[r²SCAN] Al2(HPO3)3 (space group P63/m): Frohlich constant for electrons = 3.82, polaron binding energy for electrons = 360 meV, m*_pol (electron) = 7.7 m_e
[r2SCAN+rVV10 and r2SCAN] Bi2GeS4 (space group Pnma): Frohlich constant for electrons = 0.781, polaron binding energy for electrons = 22 meV, m*_pol (electron) = 0.37 m_e
[r²SCAN] BMoNdO6 (space group P21/c): Frohlich constant for electrons = 8.08
[r²SCAN] As3Be2Ge2P (space group C2): Frohlich constant for electrons = 0.098, polaron binding energy for electrons = 3.9 meV, m*_pol (electron) = 0.37 m_e, m_pol (holes) = 0.33 m_e
[r²SCAN] CsNbO3 (space group P21/c): Frohlich constant for electrons = 9.88
[r²SCAN] CaP6N12H4 (space group Cmce): Frohlich constant for electrons = 1.73, polaron binding energy for electrons = 153 meV, m*_pol (electron) = 1.2 m_e, hole–LO-phonon Fröhlich coupling α_h = 2.79, stabilisation energy of the hole polaron = 251 meV, m_pol (holes) = 5.0 m_e
[r²SCAN] Ge2O6Ti (space group C2/c): Frohlich constant for electrons = 3.64, polaron binding energy for electrons = 295 meV, m_pol (holes) = 13 m_e
[r²SCAN] BeS (space group P63mc): Frohlich constant for electrons = 0.564, polaron binding energy for electrons = 47 meV, m*_pol (electron) = 0.61 m_e, hole–LO-phonon Fröhlich coupling α_h = 0.856, stabilisation energy of the hole polaron = 72 meV, m_pol (holes) = 1.5 m_e